Computed values

With TASK, we obtain for a neutral Ag monovacancy (next to 10 Ag and 2 Pd) in PdAg8 (space group I4/mmm, tetragonal) (27-atom host supercell) a density of states within about 0.4 eV of the Fermi level of 0.218 states/eV per atom. Calculations on a neutral Tl-on-Y antisite in NaYTl2Cl6 (space group R-3) (40-atom cell, from the pure elements) with PET-OMat-S (machine-learned potential) yield a defect formation energy of 6.6 eV. Calculations on Ru3Pt5 (space group P4/mmm, tetragonal) with PET-OMat-S (machine-learned potential) yield an energy of formation of 0.0 eV per atom. Calculations on Ta substituting for Y in Ca4Y3ScTe8 (space group R-3m) (1 in 6) with optB88-vdW yield a density of states within about 0.4 eV of the Fermi level of 0.415 states/eV per atom. Calculations on D03 Mg3Pr with PBEsol yield a largest spin moment on one atom of 2.106 μB. Calculations on Hf3Se4Te2 (space group C2/m) with TM (remark: doubtful: it includes the strain energy of another functional's geometry) yield an energy of formation of -1.2 eV per atom. With r2SCAN+rVV10, we obtain for Nb4Ir4Ga2BiSb (space group I-4, tetragonal) a volume of 19 Å³ per atom. Calculations on a (1 0 1) slab of Mg2Rh3In (space group P4/mmm, tetragonal) (thickness t = 11.9 Å) with PBEsol yield a surface energy of 1.9 J/m². With r2SCAN, we obtain for a neutral Ni monovacancy (site 2 of 4) in Ni9CuSi2 (space group P4/mmm, tetragonal) (relative to the pure elements, supercell of 48 atoms) (remark: doubtful) a defect formation energy of 1.5 eV. Calculations on a (0 1 0) slab of TiVO4 (space group P2_1/m, monoclinic) (thickness t = 7.3 Å) with HSE06 yield a surface energy of 0.5 J/m². Calculations on Zr3GeO (space group Cmcm, orthorhombic) with HSE06 yield a density of states within about 0.2 eV of the Fermi level of 0.283 states/eV per atom. With PET-MAD-S 1.6 (machine-learned potential), we obtain for LaC8 (space group P6/mmm) a volume of 11 Å³ per atom.